With PBE0, we obtain for trigonal SiP2O6F2 in P-3 (+0.75% biaxial strain in the (0001) plane) a calculated Eg of 9.26 eV.
Calculations on orthorhombic C8H4Cr2O8P2 in Cmce with HSE06 yield a calculated Eg of 3.14 eV.
With HSE06, we obtain for orthorhombic Cu2HgSnSe2S2 in Fmm2 (-1.6% biaxial strain in the (001) plane) a calculated Eg of 0.57 eV.
Calculations on rhombohedral V3Mo2 in R-3m (+3% uniaxial strain along [11-20]) with PBEsol yield a calculated Eg of 0.00 eV.
With r²SCAN, we obtain for cubic Li7Cu in Fm-3m a calculated Eg of 0.00 eV.
Calculations on trigonal LaYGeN2O2 in P3m1 with WC yield a calculated Eg of 1.39 eV.
Calculations on hexagonal zinc sulphide in P63mc (+1% biaxial strain in the (0001) plane) with vdW-DF-cx yield a calculated Eg of 2.23 eV. Measurements on unstrained ZnS (phase not stated) find a band gap of 3.54 eV (300 K, direct).
With GW (G0W0 from PBEsol), we obtain for Ag2PbSiO4 in I-4 (at 8 GPa) a calculated Eg of 2.02 eV.
Calculations on MgCdSe2 in Amm2 (+1% biaxial strain in the (100) plane, other dimensions held) with DD-r2SCANH yield a calculated Eg of 2.86 eV.
With HSE12s, we obtain for rhombohedral Sc8ZrN6 in R-3 a calculated Eg of 0.00 eV.
With PBEsol, we obtain for tetragonal Sr4CuAuAs2 in P4/mmm (remark: doubtful: the gap is so narrow that the bands may be crossed or inverted) a calculated Eg of 0.10 eV.
Calculations on hexagonal KCuH3 in P63/mmc with rVV10 yield a calculated Eg of 0.00 eV.
Calculations on monoclinic Li2CdTe2 in P21/m with evGW@r2SCAN yield a calculated Eg of 1.86 eV.
Calculations on orthorhombic cobalt arsenic sulfide in Pmn21 with HSE06 yield a calculated Eg of 0.79 eV. Measurements on CoAsS (cobaltite, Pca21) find a band gap of 0.5 eV.
With r²SCAN, we obtain for orthorhombic CsPbBr3 in Pnma (-1.6% uniaxial strain along [010]) a calculated Eg of 3.37 eV.
Calculations on orthorhombic ordered Ba0.5Ca0.5TiO3 in Pmm2 (+1.2% biaxial strain in the (100) plane) with GW (G0W0 from r2SCAN) yield a calculated Eg of 4.16 eV.